Within r2SCAN+rVV10, 2L-ZnIn2S4 (SG 160) (remark: this method failed a lab check: work of separation) is found to have a work of separation of 0.29 J/m².
Tl2OsBr2Cl4 (space group C2/m) was studied in r2SCAN+rVV10, where its field gradient Vzz (Os) equals 28.7 ×10²¹ V/m², its field gradient's asymmetry (Os) equals 0.25, its quadrupole coupling size (Os) equals 597 MHz and its highest NQR line (Os) equals 302 MHz.
Within DFT-r2SCAN, Y2Cu2Si (space group C2/c) is found to have a field gradient's asymmetry (Si) of 0.48.
BaRhPtSn2 (space group P4/nmm) was studied in DFT-r2SCAN, where its field gradient Vzz (Pt) equals -5.71 ×10²¹ V/m² and its field gradient's asymmetry (Pt) equals 0.00.
Within HSE06 + SOC, an In0.75Ga0.25As0.75Sb0.25/InPSb (Sb content 31.25%) heterostructure, pseudomorphic on GaSb(001) is found to have an electron barrier from the first layer into the second of 0.345 eV, a calculated first layer's gap of 0.142 eV and a calculated second layer's gap of 0.573 eV.
Pa-3 PtAs2(100) on I4/mcm SrS2(001) was studied in r2SCAN+rVV10 with HSE06 band edges (remark: this method missed its lab check), where its valence offset (film less substrate) equals -0.47 eV.
The 193Ir Mössbauer resonance in Sc3Ni8Ir (space group R3m) was studied in DFT-r2SCAN, where its quadrupole splitting (Ir) equals 0.04 mm/s, its field gradient Vzz (Ir) equals 0.28 ×10²¹ V/m² and its field gradient's asymmetry (Ir) equals 0.00.
BaFeIrAs2 (space group I-4m2) was studied in DFT-r2SCAN, where its field gradient Vzz (Ir) equals 8.08 ×10²¹ V/m², its field gradient's asymmetry (Ir) equals 0.07, its quadrupole coupling size (Ir) equals 160 MHz and its highest NQR line (Ir) equals 79.8 MHz.
Within DFT-r2SCAN, Ir2FeGa (space group I4/mmm) is found to have a field gradient Vzz (Ir) of 6.71 ×10²¹ V/m², a field gradient's asymmetry (Ir) of 0.00, a quadrupole coupling size (Ir) of 132 MHz and a highest NQR line (Ir) of 66.2 MHz.
Within r2SCAN+rVV10 with HSE06 band edges, the single-layer Bi2Se3/TaC(100) interface (remark: the sheet didn't stay whole; this method failed a lab check: a barrier's change between two contacts, against spectra) is found to have an electron barrier of -1.037 eV.
Within r2SCAN + SOC, AuRuF6 (space group C2/m) is found to have an orbital moments (spins along [201], Ru) of -0.014 μB.
Within r2SCAN+rVV10, Ba4Ga2O (space group P21/m) is found to have a formation energy of -1.0 eV/atom.